MFM capacitor at V = 0 (film: Pca21 Hf0.5Zr0.5O2 (001), both electrodes: TiN (111) with Ti termination), 8 cation planes thick, ordered alloy, rock-salt TiN strained to fit the film, abrupt single-domain model, polarization counted from cubic fluorite, with Al in place of the metal of the electrode's first plane at its top interface, at the bottom electrode; PBEsol on r²SCAN+rVV10 geometries (remark: the same calculation in r2SCAN+rVV10 missed its lab check; electrons in the film probably pin an interface's barrier; includes any change in the interface's bonding); Δφ_Bn on switching P from pointing toward the electrode to pointing away from it 0.52 eV
second transition state in the aqueous oxidation of the Ge-Ge bond of Ge(GeH3)(OH)F-GeH3 (a cluster model of germanium) by HO2⁻, 3 further explicit waters, etchant at 1 mol/L, multistep oxidation; at this point: Ge-O forms, Ge-Ge breaks and O-O breaks; B3LYP-D4/C-PCM; distance between the central Ge and the leaving Ge 2.609 Å; imaginary frequency (absolute value) 499 cm-1
amorphous Ga-Zn oxide (Ga:Zn = 1:2), O atom (neighbours Ga at 1.90 Å (which has 4 O), Zn at 2.04 Å (4 O), Ga at 2.08 Å (5 O), Zn at 2.09 Å (3 O); 2.98 Å from the defect) at an O vacancy holding one H (charge 0; as H on metal; the missing O was bonded to 4 Zn; nearest metals Zn at 1.5 Å, Zn at 1.6 Å, Zn at 1.8 Å, Zn at 2.4 Å and Zn at 3.5 Å); LAK on r²SCAN geometries (remark: not checked against measurements; a learned potential made the glass; this form is never the stable one in HSE06); A_iso(¹⁷O) -53.1 MHz; principal value of A(¹⁷O) with the smallest magnitude -44.5 MHz; principal value of A(¹⁷O) with the second-largest magnitude -44.7 MHz; ¹⁷O hyperfine tensor eigenvalue of greatest magnitude -70.1 MHz
[TiCl2(OH)3(H2O)]2- (solvent: water), spin-1/2, in a distorted octahedral environment; B3LYP-D4/C-PCM with no outer waters; highest harmonic vibrational frequency 3812 cm-1